Computed values

Task: estimate the ωB97M-V//ωB97X-D3(BJ) result for gaseous Mn(CH3)Cp.
Answer: multiplicity of the most stable spin state 6

Q: What does LAK on r2SCAN geometries give for a Ga atom (bonded to 4 O; 2.68 Å from the defect) at interstitial H (charge +1; as a hydroxyl; nearest metals Ga at 2.4 Å, In at 2.6 Å, Ga at 2.7 Å, Zn at 2.9 Å and Ga at 3.2 Å) in a-InGaZnO (In:Ga:Zn = 1:3:2) (remark: such values missed their lab check; a learned potential made the glass)?
A: The ⁷¹Ga quadrupolar coupling constant C_Q is 13.1 MHz.

Task: estimate the RPBE//rev-vdW-DF2 result for the reaction Ir(C2H4)2(acac)* → Ir(C2H4)(acac)* + C2H4* on Ir(211) precovered with 4.4 Al per nm² (1.82 nm² cell, acac: acetylacetonate) (remark: an adsorbed state may be short-lived; DFT didn't follow the whole path).
Answer: activation energy from the adsorbed reactant 0.66 eV

Task: estimate the DFT (r2SCAN) result for an O atom (bonded to 4 In; 3.77 Å from the defect) at interstitial H (charge -1; as H on metal; nearest metals In at 1.7 Å, In at 2.5 Å, In at 3.1 Å, In at 3.3 Å and In at 3.4 Å) in amorphous In-Zn oxide (In:Zn = 5:1) (remark: such values missed their lab check; a learned potential made the glass; usually not the lowest form at this charge; includes a lasting rearrangement of the glass).
Answer: ¹⁷O C_Q 1.81 MHz and electric-field-gradient (EFG) asymmetry η 0.75

Q: What does B3LYP-D4/C-PCM give for aqueous Si-Si bond cleavage of Si(OH)F-Si by OH⁻ plus N(CH₃)₄⁺, ten-atom silicon cage capped with H, edge site, as on the (100) face (cluster model) (extra explicit H2O: 3, etchant: 1 mol/L, preassociated, mechanism: associative) (remark: this method missed its lab check)?
A: The free energy difference at 25 °C between the two points that fix the ωB97M-V barrier (upper minus lower) is 63.4 kJ/mol.

Q: What does r2SCAN on r2SCAN+rVV10 geometries give for an N atom (bonded to 2 C and Si, and to Ti of the surface) of intact adsorbed SiH3(NMe2) on pristine TiN(100) (surface concentration Γ = 0.86 nm⁻²)?
A: The net Bader charge of the nitrogen atom in the ground state is -1.50 e.

Task: estimate the r2SCAN+rVV10 result for the reaction Ga(CH3)2* + H* → GaCH3* + CH4(g) (elimination from an adsorbed fragment; the group's CH3 leaves with the other site's H) at two bonded surface atoms (Ge-Ga(CH3)2 and Ge-H) on Si(110) (rest of the surface covered with H) (slab area 1.25 nm² per cell) (remark: not checked against measurements).
Answer: barrier height ΔE‡ 1.79 eV and reverse activation barrier E_a,r with respect to the adsorbed products 1.20 eV

Task: estimate the hybrid DFT (HSE06) result for a complex of substitutional germanium on the zirconium site and substitutional tantalum on the zirconium site in monoclinic ZrO₂ (space group P2₁/c) (charge state 0, total spin 1/2, approximate point group C1) (remark: this charge is never the stable one).
Answer: net unpaired spin on all germanium atoms combined 0.49 electrons, net unpaired spin on all oxygen atoms combined 0.46 electrons, net unpaired spin on all tantalum atoms combined 0.01 electrons and net unpaired spin on all zirconium atoms combined 0.05 electrons